Simulation summary

crystal	case	functional	remark	quadrupole coupling C_Q of ¹⁷O [MHz]
amorphous InGaZnO4 quenched at 3 K/ps	O atom (bonded to 3 Ga at 1.80 to 1.97 Å), pristine structure from quench run 1	HSE06 on r2SCAN geometries	such values missed their lab check; a learned potential made the glass	5.08
amorphous InGaZnO_x (In/Ga/Zn molar ratio 1/1/4)	O atom (bonded to 1 Ga and 2 Zn; 3.25 Å from the defect) at an O vacancy (charge 0; the missing O was bonded to 1 Ga and 2 Zn; nearest metals Zn at 1.5 Å, Ga at 1.6 Å, Zn at 1.8 Å, Zn at 3.4 Å and In at 3.6 Å)	HSE06 on r2SCAN geometries	such values missed their lab check; a learned potential made the glass	5.59
amorphous InGaZnO_x (In/Ga/Zn molar ratio 3/1/2)	O atom (bonded to 2 In and 1 Zn; 3.13 Å from the defect) at an O vacancy (charge 0; the missing O was bonded to 2 In, 1 Ga and 1 Zn; nearest metals Ga at 1.5 Å, In at 1.9 Å, Zn at 2.0 Å, In at 2.6 Å and Ga at 3.0 Å)	HSE06 on r2SCAN geometries	such values missed their lab check; a learned potential made the glass	4.28